Computed values

| crystal | space group | method | result |
|---|---|---|---|
| tetragonal NaCa3Cd4 | P4/mmm, #123 | r²SCAN | volume 27.2 Å³ per atom |
| trigonal PbGe4S5 | P3m1, #156 | vdW-DF3-opt2 | formation energy per atom -0.33 eV/atom |
| tetragonal Na3CuOTe | I4mm, #107 | r²SCAN, of the electrons alone, at long wavelengths | n 1.943; n_max − n_min 0.131 |
| cubic Rb2NaTlF6 | Fm-3m, #225 | r²SCAN | volume 17.0 Å³ per atom |
| Ti5Sn3O | P63/mcm | r²SCAN | D_calc 6.78 g/cm^3; E_hull (compound itself excluded from the hull) 13 meV atom⁻¹; cohesive energy of the solid 4.93 eV/atom; Fermi-level density of states 0.61 per eV per atom |
| orthorhombic SiHF | Pnma, #62 | r²SCAN+rVV10 | volume 14.0 Å³ per atom |
| rhombohedral HfS2 | R-3m, #166 | r²SCAN | volume 24.1 Å³ per atom |
| β-BaB4O7 | - | r²SCAN+rVV10 | computed band gap Eg 7.20 eV |